First-principles data

- C on O's site with added H near the interface of amorphous SiO2 on amorphous InGaZnO4 (model 2), 6.6 Å into the amorphous InGaZnO4 from interface 1: r2SCAN (remark: one site in one model; a metastable level in HSE06; the glass itself may hold the carrier; the passivant doesn't stay bonded at the defect; the same calculation in HSE06 missed its lab check) thermodynamic charge-state transition energy (0/-1) measured from the valence band top of amorphous InGaZnO4 0.80 eV